formula	space group	system	functional	remark	isotropic part of the ⁸⁹Y hyperfine tensor [MHz]	anisotropic ⁸⁹Y hyperfine parameter b (A∥ = a + 2b) [MHz]
alpha-aluminum(III) oxide	-	C atom occupying an O lattice site next to an Y atom occupying an Al lattice site, charge +1, spin 1/2, about C1 symmetry, nucleus: Y with 6 O at 2.06 to 3.06 Å and 1 C at 2.49 Å, part of the defect, 2.49 Å from the atom with the most spin	DD-PBE0 on HSE06 geometries	a lower, rearranged state exists; the isotropic part lacks core polarization	-23.9	-4.68
cubic Y2O3	Ia-3	Ge on Y's site next to interstitial O, charge +2, spin 1/2, on the Y site with 6 O at a mean 2.28 Å, about C1 symmetry, nucleus: Y with 6 O at 2.21 to 2.41 Å, 2.33 Å from the atom with the most spin	DD-PBE0 on HSE06 geometries	the isotropic part lacks core polarization	5.42	0.19